DFT results

Within ωB97M-V//ωB97X-D3(BJ), the gas-phase dissociation Mo(iPrCp)2H → Mo(iPrCp)H + iPrCp (remark: not checked against measurements; a ground state's spin is unsure) is found to have a D_0 of 5.01 eV.
Within r²SCAN, SiO$_{2}$ (P3$_{1}$21, No. 152) (α-quartz phase, tensile loading in the [10-1-1] direction, remaining stresses relaxed to zero) (remark: the indices depend on the axes' setting, which may be turned 180° about c from the usual one) is found to have a lowest phonon frequency at 4.4% tensile strain (small-supercell wavevectors, translational modes excluded, negative if imaginary) of 0.74 THz.
a 4-atom Rh cluster on Pt(111) (unreacted with the surface) was studied in PBEsol (remark: the same calculation in r2SCAN+rVV10 missed its lab check; its magnetic state differs between methods), where its energy of the heaped or upright form less the flat-lying form equals 0.89 eV.
the gas-phase reaction TaEt3 → TaEt2 + Et was studied in a collision-limit estimate on r2SCAN-D4//PBE0-D3(BJ) (remark: not checked against measurements; a ground state's spin is unsure), where its log10 of an upper bound on the high-pressure rate constant in s⁻¹ at 200 °C equals -9.0, its log10 of an upper bound on the high-pressure rate constant in s⁻¹ at 300 °C equals -4.0 and its log10 of an upper bound on the high-pressure rate constant in s⁻¹ at 400 °C equals -0.5.
SiI$_{3}$CH$_{3}$(a) → SiI$_{2}$CH$_{3}$(a) + I(a) on the Si-terminated (110) face of Mo$_{3}$Si was studied in rev-vdW-DF2 (remark: not checked against measurements), where its ΔE$_{rxn}$ (species adsorbed separately) equals -0.56 eV.
Within PBE0-D3(BJ), the gas-phase reaction HfCp2Me2 + NH3 → HfCpMe2(NH2) + CpH (remark: not checked against measurements; the barrier from the reactants' complex may be much higher) is found to have a single-step enthalpy barrier at 298 K from separated reactants of 128.4 kJ mol⁻¹ and an activation entropy ΔS‡ at 298 K and 1 bar, elementary step, referenced to the isolated reactants of -140 J/(mol K).
N on O's site in amorphous In-Zn oxide (In:Zn = 1:3) (charge +1, as N bonded to an O, with O bonded to In at 2.08 Å, Zn at 2.37 Å, and N bonded to Zn at 1.97 Å, Zn at 1.99 Å, Zn at 2.02 Å, In at 2.63 Å) was studied in r²SCAN (remark: a learned potential made the glass), where its r(O–N) equals 1.554 Å, its highest harmonic vibrational frequency of the defect atoms (host fixed) equals 715 1/cm, its QTAIM charge of that O atom equals -0.87 e and its QTAIM charge of that N atom equals -0.91 e.
Within r2SCAN+rVV10, H2 adsorbed on amorphous HfO2 with 6.7 OH per nm², carrying the product of O-H* + RuO4 → O-RuO3(OH)* (1.19 nm² cell) (remark: not checked against measurements; one patch of a glass that a learned potential made) is found to have a ΔE$_{ads}$ for the molecularly adsorbed state (negative = stable) of -0.12 eV.
the aqueous cleavage of the Si-O bond of SiF3-OSO2OH (a cluster model of SiO2 in sulfuric acid) by acid hydrolysis with H3O⁺ (plus 3 explicit H2O, etchant conc. 1 M, proceeding associatively) was studied in ωB97M-V/SMD//B3LYP-D4 (remark: this method missed its lab check; probably too high, as the hydronium must stay beside the bond), where its E$_{elec}$(RC) rel. to isolated reactants equals -78.5 kJ mol⁻¹, its electronic energy change from the separated reactants to the first transition state (forming the Si-O bond) equals -68.8 kJ mol⁻¹, its electronic energy of INT1 (adduct) relative to the isolated reactants equals -73.1 kJ mol⁻¹, its electronic energy of the second intermediate (adduct) relative to the isolated reactants equals -95.7 kJ mol⁻¹, its electronic energy of the third transition state relative to the separated reactants (Si-O breaks and 2 H transfers) equals -48.4 kJ/mol and its electronic energy of INT3 (adduct) relative to the separated reactants equals -75.5 kJ mol⁻¹.
Within TASK on r2SCAN geometries, La-doped ZnO (P63mc, 2.78% of Zn sites substituted, 1.2×10²¹ cm⁻³) (periodic charge-neutral doping, pristine r2SCAN lattice constants, SOC not included) (remark: not checked against measurements) is found to have a scattering potential of the dopant for conduction electrons (product of cell volume and r.m.s. matrix element, wave vector change 0.60 Å⁻¹, 1.05 eV from the band edge) of 57 eV Å³.
Within rev-vdW-DF2//PBE0-D3(BJ), the gas-phase reaction Rh(C2H4)2(acac) → Rh(C2H4)2 + acac (acac: acetylacetonate) (remark: not checked against measurements) is found to have a reaction enthalpy Δ$_{r}$H at T = 298 K of 376.9 kJ mol⁻¹.
Within harmonic transition-state theory on r2SCAN+rVV10//rev-vdW-DF2, AlH(CH$_{3}$)I(a) → Al(CH$_{3}$)I(a) + H(a) on the Al-terminated (110) face of Al$_{3}$Ti (remark: the same calculation in rev-vdW-DF2 missed its lab check on barriers) is found to have a log10 k$_{f}$(200 °C) in s⁻¹ of 9.4, a log10 k$_{f}$(300 °C) in s⁻¹ of 10.1, a log10 k$_{f}$(400 °C) in s⁻¹ of 10.6, a log10 of the backward rate constant in site⁻¹ s⁻¹ at 300 °C and unit coverages of 10.1 and a log10 of the reactive sticking coefficient at 300 °C of 0.0.